Formula	Case	Theory	Remark	Contribution of the assigned motion to the band [%]
α-cristobalite SiO2(101) with 4.9 single silanols per nm²	band of the rock of CH3 bonded to N (mixed with the antisymmetric deformation of CH3 bonded to N; N-C stretch of CH3 bonded to N; the highest in wavenumber of 3 such; one mode per cell) at the reacting site after the step O-Hf(C5H5)(NMe2)2* → O-HfH(C5H5)(NMe2)* + MeN=CH2 (earlier: HfCp(NMe2)3 binds at O-H and loses NMe2 as HNMe2), 1.6 nm² cell	r2SCAN+rVV10	the product may have lower forms	53
Si(100)-(2×1), with one H on each dimer atom	band of the rock of CH3 bonded to C (mixed with the rock of CH2 bonded to two C; rock of CH2 bonded to C and Si; the lower in wavenumber of 2 such; one mode per cell) at the reacting site after the step Si-H* + Si(nPr)(OMe)3 → Si-Si(nPr)(OMe)2* + MeOH, 1.2 nm² cell	r2SCAN+rVV10	the product may have lower forms	24